First-principles data

According to MACE-MPA-0 (machine-learned potential), the (100) face of Ag3SiTe4 (I-42m) (9.2 Å thick layer) (remark: doubtful: the cells may differ in a second way, such as a distortion that only some of them made, so their differences needn't come from the stated change) has a surface formation energy of 0.32 J/m^2.
According to r2SCAN meta-GGA, Si2CGe (Fmm2) has an enthalpy of formation of 0.35 eV per atom.
According to DFT-LDA, a neutral interstitial H atom in ZrNbAlC (P-6m2) (32-atom supercell) has a density of states within about 0.4 eV of the Fermi energy of 0.363 states/eV per atom.
According to DFT (PBEsol), Ge-site Al (site 3 of 3) in Sr2Pt3AgGe4 (C222) (sublattice concentration 1/12) has a density of states within about 0.4 eV of the Fermi energy of 0.458 states/eV per atom.